{"compound": "Co2CuGe3", "space_group": "P2_1/c", "method": "DFT (r2SCAN)", "density [g/cm³]": 8.00, "energy above competing phases [meV/atom]": 64, "cohesive energy [eV/atom]": 4.17, "states at Fermi level [per eV per atom]": 0.15}